Calculated properties

crystal; space group; functional; remark; ΔH_mix relative to IrCo3 (P-6m2) and RhCo3 (P-6m2) [meV per atom]
Ir2RhCo9; P-62m; revPBE; doubtful: it includes the strain energy of another functional's geometry; -2.402